## amorphous phase of InGaZnO4 (3 K/ps quench), O atom (bonded to 1 In, 1 Ga and 1 Zn at 1.87 to 2.12 Å), no defects, quench #5
LAK on r²SCAN geometries results
remark: such values missed their lab check; a learned potential made the glass
oxygen-17 quadrupolar coupling C_Q: 4.02 MHz